Sr(SCN)2 (strontium thiocyanate) (C2/c) by r2SCAN meta-GGA => elastic modulus c46 -5.2 GPa
SnIn2Pd4Ba (R-3m) by r2SCAN meta-GGA => elastic modulus c11 119 GPa, elastic modulus c12 84.9 GPa, elastic modulus c13 40.5 GPa, elastic modulus c33 80.7 GPa, elastic modulus c44 18.5 GPa, elastic modulus c14 -2.9 GPa
RhKRb2H6 (Fm-3m) by r2SCAN meta-GGA => elastic modulus c11 50.0 GPa, elastic modulus c12 14.6 GPa, elastic modulus c44 16.7 GPa
ScVO4 (scandium vanadate) (P2/c) by r2SCAN meta-GGA => elastic modulus c46 -30.0 GPa